Calculated properties

Crystal, System, Functional, Remark, Result
aqueous cleavage of the Si-O bond of Si(OH)2(O⁻)-OSiH3 (a cluster model of SiO2 in an alkali) by acid hydrolysis with H3O⁺, "1 M etchant, 3 more waters treated explicitly, associative channel", r2SCAN-D4/SMD//B3LYP-D4, this method missed its lab check, maximum Gibbs energy rise from the reactants or any minimum to a later transition state at 25 °C 66.6 kJ mol⁻¹; log10 of the reaction rate per bond in 1/s from the Eyring equation at 25 °C with 1 M etchant 1.1
aqueous cleavage of the B-N bond of B(OH)2-NHB(NH2)2 (a cluster model of boron nitride) by HF, "1 M etchant, 3 more waters treated explicitly, associative channel", LC-ωPBE-D3(BJ)/SMD//B3LYP-D4, this method missed its lab check, maximum Gibbs energy rise from the reactants or any minimum to a later transition state at 25 °C 60.7 kJ mol⁻¹; log10 of the reaction rate per bond in 1/s from the Eyring equation at 25 °C with 1 M etchant 2.2
the aqueous cleavage of the Si-H bond of Si(GeH3)2F-H (a cluster model of SiGe) by water, "3 further explicit waters, in pure water, associative path", PBE0-D3(BJ)/SMD//B3LYP-D4, this method missed its lab check, maximum Gibbs energy rise from the reactants or any minimum to a later transition state at 25 °C 68.0 kJ mol⁻¹; log10(k_Eyring/s⁻¹) per bond at 25 °C in pure water 0.9
Si–H bond rupture in aqueous medium with F⁻ as the etching species (SiGe represented by the cluster Si(GeH3)(SiH3)(OH)–H), "1 M etchant, 3 more waters treated explicitly, associative channel", LC-ωPBE-D3(BJ)/SMD//B3LYP-D4, this method missed its lab check, maximum Gibbs energy rise from the reactants or any minimum to a later transition state at 25 °C 95.0 kJ mol⁻¹; log10 of the reaction rate per bond in 1/s from the Eyring equation at 25 °C with 1 M etchant -3.9